With r²SCAN+rVV10, we obtain for InSbSe2 [R-3m] (at 300 K) (remark: metallic, and in good metals electrons carry most of the heat; the lattice part leaves out scattering by electrons, so may be too high) a lattice thermal conductivity κ_L in the a direction of 1.2 W/(m K), a lattice thermal conductivity κ_l in the b direction of 1.2 W/(m K) and a lattice thermal conductivity κ_l in the c direction of 0.93 W/(m K).